Computed values

## ordered PdGe0.5Si0.5 (P2_1)
LDA results
D(E) averaged from about 0.2 eV below to about 0.2 eV above EF: 0.286 states/eV per atom

## Au2Ag2Ga (P4/mbm)
SG4 results
formation enthalpy: -0.01 eV per atom

## MnSiAl2 (I4/mmm)
PBEsol results
formation enthalpy: -0.13 eV per atom

## CuNCO (P2_1/m), +0.75% biaxial strain in the (001) plane
LDA results
mh* (harmonic average over directions): 1.789 m_0

## UAuCu4 (F-43m)
LDA results
magnetic moment: 0.20 μB per atom

## Zn4IrMn (C2/m)
PET-OMat-S (machine-learned potential) results
mean atomic volume: 14.1 A^3/atom

## MgAu3 (I4/mmm), +2% uniaxial strain along [001]
revTPSS results
D(E) averaged from about 0.2 eV below to about 0.2 eV above EF: 0.302 states/eV per atom
Fermi-surface average of vF: 11.27 10⁵ m/s

## CoFe3Nb2 (P6_3/mmc), at 12 GPa
PBEsol+SOC results
magnetic moment: 0.31 μB per atom

## Mo5W4Al (P4/mmm)
MACE-MPA-0 (machine-learned potential) results
formation enthalpy: -0.03 eV per atom

## Hf4Pd4BiSb3 (Fmm2)
LDA results
calculated electronic band gap: 0.00 eV

## CoNbZrSi2 (I-4m2)
mBEEF results
magnetic moment: 0.41 μB per atom

## ordered MnSi0.5Ge0.5 (P2_1)
r2SCAN results
remark: doubtful
lowest zone-center optical phonon frequency (negative if imaginary): 143.6 cm^-1